Calculated properties

r2SCAN on HSE06 geometries gives Sr on Al's site in wurtzite AlN (P63mc) (charge +1, spin 1, about Cs symmetry, nucleus: N with 4 Al at 1.85 to 1.90 Å, 2.78 Å from the atom with the most spin, mean of 2 alike) (remark: in a test radical the isotropic part was over 25% off the all-electron value) a ¹⁴N Fermi contact hyperfine constant of 2.27 MHz and a ¹⁴N anisotropic hyperfine constant b (A∥ = a + 2b) of 1.71 MHz.
HSE06 hybrid DFT gives Fe on Ga's site next to interstitial N in wurtzite GaN (P63mc) (charge -1, spin 3/2, about Cs symmetry, nucleus: N with 3 Ga at 1.91 Å and 1 Fe at 2.10 Å, 2.1 Å from the atom with the most spin) a ¹⁴N Fermi contact hyperfine constant of 6.13 MHz, a ¹⁴N anisotropic hyperfine constant b (A∥ = a + 2b) of 0.84 MHz, an e²Qq/h (¹⁴N) of -1.21 MHz, an EFG asymmetry parameter η of 0.05, a ∫(ρ↑ − ρ↓) dV over the atom's Voronoi cell of 0.065 electrons and a spin-up minus spin-down s occupation in the atom's PAW sphere of 0.006 electrons.
HSE06 hybrid DFT gives a vacancy of N next to interstitial H in BN (F-43m) (charge +1, spin 1/2, about C3v symmetry, nucleus: N with 4 B at 1.49 to 1.58 Å, 2.98 Å from the atom with the most spin, mean of 3 alike) a ¹⁴N Fermi contact hyperfine constant of 2.38 MHz, a ¹⁴N anisotropic hyperfine constant b (A∥ = a + 2b) of 1.23 MHz, an e²Qq/h (¹⁴N) of -0.33 MHz, an EFG asymmetry parameter η of 0.80, a ∫(ρ↑ − ρ↓) dV over the atom's Voronoi cell of 0.022 electrons and a spin-up minus spin-down s occupation in the atom's PAW sphere of 0.001 electrons.